r2SCAN predicts that N2UZr in R-3m has a shear modulus G of 130 GPa and a modulus of elasticity in tension of 328 GPa.

G0W0 with spin-orbit coupling gives As2Ca5Se6Sr2Zn2 in P-3m1 a calculated Eg of 1.70 eV.